Computed values

* shorted metal/AlN/metal structure ((0001)-oriented wurtzite film, Ti(0001) electrodes), 8 cation planes thick, hcp Ti strained to fit the film, single domain, at the interface that the polarization points toward: r2SCAN+rVV10 (remark: not checked against measurements; the electrode is strained by up to 5.9%; an interface reacted; the film reconstructed here) N(film)–Ti(electrode) contacts per unit interface area 72.1 per nm², shortest contact distance between film N and electrode Ti atoms 2.09 Å, mean separation of film N and electrode Ti atoms in contact across the interface 2.11 Å, Al(film)–Ti(electrode) contacts per unit interface area 36.0 per nm², shortest contact distance between film Al and electrode Ti atoms 2.86 Å, mean separation of film Al and electrode Ti atoms in contact across the interface 2.87 Å
* acetylacetone (enol) adsorbed on β-Si3N4(0001) with 6.0 NH2 and 6.0 NH per nm², coverage 0.67 per nm², reacted: split into C5H7O2 (unbound) and H (on N), 1 O-H bond opened: RPBE-D3//r2SCAN+rVV10 (remark: not checked against measurements; other products may be lower) adsorption energy of the reacted state relative to the gas-phase molecule (negative if exothermic) -0.62 eV
* gallium monoarsenide, phosphorus on the gallium site (P_Ga), net spin moment: 1 μB for charge +1, 0 μB for charge 0, metastable defect configuration for charge 0: HSE06 + one-dimensional multiphonon theory (remark: the same atoms are lower as another defect; other routes probably dominate; such values missed their lab check badly, and real capture can be far faster) electron-capture cross section of the +1 charge state at 300 K, direct multiphonon process 9.6e-15 cm², electron-capture cross section of the +1 charge state at 150 K, direct multiphonon process 3.2e-15 cm², electron-capture cross section of the +1 charge state at 450 K, direct multiphonon process 1.5e-14 cm², direct multiphonon electron capture coefficient at 300 K for the defect in charge state +1 4.5e-07 cm³/s, thermal activation energy of σ_n near 300 K, electron capture at q = +1 0.04 eV
* the gas-phase dissociative ionization e⁻ + BH2(OiPr) → BH(OiPr) + H⁺ + 2 e⁻: r2SCAN-D4//ωB97X-D3(BJ) (remark: not checked against measurements) thermochemical onset at 0 K 17.81 eV
* O vacancy decorated with 2 H atoms close to the a-Al2O3/bixbyite-In2O3(001) interface, d_int = 0.1 Å (in a-Al2O3, from interface #1): HISS (remark: one site in one model; a metastable level in HSE06; the passivant doesn't stay bonded at the defect; includes a wider rearrangement of the stack; its depth differs with its charge; the same calculation in HSE06 missed its lab check) +3/+2 transition level above the VBM of bixbyite In2O3 2.93 eV
* gas-phase reaction Hf(OMe)4 + HF → HfF(OMe)3 + MeOH: ωB97M(2)//PBE0-D3(BJ) (remark: not checked against measurements) heat of reaction at 298 K (ΔH, negative if exothermic) -45.5 kJ mol⁻¹
* rutile SnO2 (P42/mnm), Fe on Sn's site, charge -1, spin 5/2, about D2h symmetry, nucleus: O with 3 Sn at 2.05 to 2.07 Å, 4.67 Å from the atom with the most spin, mean of 2 alike: hybrid DFT (HSE06) ¹⁷O HFC principal value A_ii (lowest in magnitude) -1.05 MHz, ¹⁷O principal hyperfine coupling constant (middle by magnitude) -1.09 MHz, largest-magnitude principal value of the ¹⁷O hyperfine tensor -1.82 MHz, core-polarisation term of the isotropic ¹⁷O HFCC 0.13 MHz
* polar Pca2₁ phase of HfO2 with 6.25 cat.% Gd and compensating vacancies on 1.56% of O sites, (111)-oriented film, ε = -2% (biaxial), one Hf30Gd2O63 special quasirandom structure, monodomain, x1 along the long cell axis, x3 along P referenced to fluorite: DFT (PBEsol) (remark: not checked against measurements) C11 406 GPa, C22 390 GPa, C33 382 GPa, C23 137 GPa, C13 140 GPa, C12 173 GPa